Calculated properties

Task: estimate the result of a mean-field microkinetic model on r2SCAN+rVV10//rev-vdW-DF2 (worse than guessing on published processes) for molybdenum thermal ALD on Mo(110), precursor Mo(CH2CHCHCH2)3, second reactant NH3, third reactant H2 (doses: 10 Pa for 2 s then 100 Pa for 10 s then 100 Pa for 10 s, with 5 s purges) (remark: this model missed its lab check; the precursor already loosens a ligand as it lands; the model has no sink for the precursor's carbon, so any that stays limits growth; no growth of Mo, with solid MoC favoured; that may be false, as this functional puts deposition too far uphill).
Answer: net growth per cycle (GPC) of Mo at 300 °C 0.0067 atoms/nm²